First-principles data

MgLa2N2 [Fmmm]
functional: hybrid DFT (HSE06)
density of electronic states g(E) within roughly 0.4 eV on either side of the Fermi level: 0.277 states/eV per atom

CaGa2 [P6_3/mmc]
functional: BLYP
density of electronic states g(E) within roughly 0.4 eV on either side of the Fermi level: 0.216 states/eV per atom

Ta9Sn2Pb [C2/m], -3.6% biaxial strain in the (100) plane
functional: vdW-DF-C09
density of electronic states g(E) within roughly 0.4 eV on either side of the Fermi level: 0.956 states/eV per atom
strain energy: 24.51 meV atom⁻¹
mean biaxial stress (tension positive): -2.941 GPa

GaB3Sb4 [Pmm2]
functional: PBEsol+SOC
density of electronic states g(E) within roughly 0.4 eV on either side of the Fermi level: 0.050 states/eV per atom

SnHfNb2S8 [P2/m]
functional: rVV10
density of electronic states g(E) within roughly 0.4 eV on either side of the Fermi level: 0.455 states/eV per atom

BaIrRhB2 [F222]
functional: r2SCAN+rVV10
density of electronic states g(E) within roughly 0.4 eV on either side of the Fermi level: 0.249 states/eV per atom

Rh2Cd3AuZn6 [I4mm]
functional: DFT (r2SCAN)
density of electronic states g(E) within roughly 0.4 eV on either side of the Fermi level: 0.295 states/eV per atom
highest Γ-point phonon frequency of the simulation cell: 230.7 cm-1

Ni4InSn7 [P-43m]
functional: DFT (r2SCAN)
remark: doubtful
density of electronic states g(E) within roughly 0.4 eV on either side of the Fermi level: 0.393 states/eV per atom
ΔH_mix relative to NiSn2 (Fm-3m) and NiIn2 (Fm-3m): -16.39 meV atom⁻¹

ZrTiPSe2 [P2/m]
functional: DFT (PBEsol)
density of electronic states g(E) within roughly 0.4 eV on either side of the Fermi level: 0.397 states/eV per atom

Ir6Cu3Mg2Zn [Cmm2]
functional: SOGGA
density of electronic states g(E) within roughly 0.4 eV on either side of the Fermi level: 0.714 states/eV per atom
ΔH_mix relative to Ir2CuZn (P4mm) and Ir2CuMg (P4mm): -7.734 meV atom⁻¹

TaNbSe [P4/nmm]
functional: r2SCAN+SOC
density of electronic states g(E) within roughly 0.4 eV on either side of the Fermi level: 0.527 states/eV per atom

Zr3Co4Ge4 [Immm]
functional: hybrid DFT (HSE06)
density of electronic states g(E) within roughly 0.4 eV on either side of the Fermi level: 0.387 states/eV per atom

TaNiCoCu3 [R3m]
functional: DFT (r2SCAN)
density of electronic states g(E) within roughly 0.4 eV on either side of the Fermi level: 0.704 states/eV per atom
highest Γ-point phonon frequency of the simulation cell: 429.2 cm-1
ΔH_mix relative to TaNiCu4 (F-43m) and TaNiCo4 (F-43m): 72.89 meV atom⁻¹

Co5In3 [Im-3m]
functional: WC
density of electronic states g(E) within roughly 0.4 eV on either side of the Fermi level: 1.203 states/eV per atom
spin polarisation near the Fermi level: -54.44 %
largest atomic spin magnetic moment: 1.892 μB

PdAl2 [Fm-3m]
functional: DFT (LDA)
density of electronic states g(E) within roughly 0.4 eV on either side of the Fermi level: 0.398 states/eV per atom

Ta2RuAl3 [P6_3/mmc]
functional: rev-vdW-DF2
density of electronic states g(E) within roughly 0.4 eV on either side of the Fermi level: 0.643 states/eV per atom